First-principles data

Q: What does r2SCAN meta-GGA give for Ba3GeO5 in R3m?
A: The electron DOS mass mde is 0.46 m_0, the CB effective density of states at 300 K is 7.7e+18 per cm³, the energy of the next conduction band above the lowest one is 0.78 eV, the mh is 6.9 m_0, the density-of-states mass md* for holes is 10 m_0 and the hole effective density of states (Nv) at 300 K is 8.1e+20 per cm³.